DFT results

Task: estimate the DFT-HSE06 result for Ce2Ti2O7 in Fd-3m.
Answer: calculated band gap Eg 2.27 eV

Task: estimate the DFT-HSE06 result for ZrTe2Br5 in C2/m.
Answer: calculated band gap Eg 1.38 eV

Task: estimate the DFT-HSE06 result for Sr5Al2F16 (strontium aluminum fluoride) in Ccce.
Answer: calculated band gap Eg 9.29 eV

Task: estimate the GW (G₀W₀@r2SCAN) result for AlPS4 in P-42c.
Answer: calculated band gap Eg 4.70 eV